compound  symmetry  case  functional  result
SrCuGe  P-6m2  -  GGA-PBEsol  density of states N(E) averaged over approximately EF ± 0.2 eV 0.608 states/eV per atom; mean magnitude of the group velocity on the Fermi surface 4.754 10⁵ m/s
Sc5Co2  C2/c  (001) surface, 6.3 Å film  r2SCAN+rVV10  density of states N(E) averaged over approximately EF ± 0.2 eV 1.029 states/eV per atom
CaPtAs  P-6m2  (11-20) surface plane, 8.4 Å slab  HSE  density of states N(E) averaged over approximately EF ± 0.2 eV 0.328 states/eV per atom
TaNi2Al  -  (110) film, around 13 angstroms thick, outermost nickel swapped out for cobalt  HSE  density of states N(E) averaged over approximately EF ± 0.2 eV 0.411 states/eV per atom
PdAuSn6Sb2  -  (100) film, about 12 Å thick, orientation given in the ordered crystal's axes, with bismuth in place of the outermost tin  DFT-LDA  density of states N(E) averaged over approximately EF ± 0.2 eV 0.504 states/eV per atom
LaCuGa  P-62m  (10-10) surface plane, 6.1 Å slab  HSE  density of states N(E) averaged over approximately EF ± 0.2 eV 0.663 states/eV per atom
CaMgCu  P4/nmm  (100) surface, 12.7 Å film  r2SCAN+D3(BJ)  density of states N(E) averaged over approximately EF ± 0.2 eV 0.559 states/eV per atom
ordered Hf0.75Ti0.25As  P3m1  (11-20) surface plane, 9.3 Å slab  SOGGA  density of states N(E) averaged over approximately EF ± 0.2 eV 0.582 states/eV per atom
CaCuAl  -  (100) film, about 14 Å thick, orientation given in the ordered crystal's axes, with silver in place of the outermost copper  GGA-PBEsol  density of states N(E) averaged over approximately EF ± 0.2 eV 0.480 states/eV per atom
CaMgAuIn  C2/m  (110) surface, 8.2 Å film  GGA-PBEsol  density of states N(E) averaged over approximately EF ± 0.2 eV 0.694 states/eV per atom
FeAu4  I4/mmm  -  HISS  density of states N(E) averaged over approximately EF ± 0.2 eV 0.262 states/eV per atom; spin polarization near the Fermi level -19.26 %; largest local magnetic moment (spin contribution) 3.518 μB
Ru2Ir2CuAl3  R-3m  (11-20) surface plane, 6.3 Å slab  r²SCAN  density of states N(E) averaged over approximately EF ± 0.2 eV 0.960 states/eV per atom
Sr2TcO4  I4/mmm  -  r2SCAN+rVV10  density of states N(E) averaged over approximately EF ± 0.2 eV 0.309 states/eV per atom
Ti4Co3  P63/m  (0001) surface plane, 10.5 Å slab  optB86b-vdW  density of states N(E) averaged over approximately EF ± 0.2 eV 1.028 states/eV per atom
CaIrGaAl  R3m  -  BEEF-vdW  density of states N(E) averaged over approximately EF ± 0.2 eV 0.394 states/eV per atom; mean magnitude of the group velocity on the Fermi surface 5.415 10⁵ m/s
CaYAuSn  F-43m  -  r2SCAN+SOC  density of states N(E) averaged over approximately EF ± 0.2 eV 0.332 states/eV per atom; mean magnitude of the group velocity on the Fermi surface 4.759 10⁵ m/s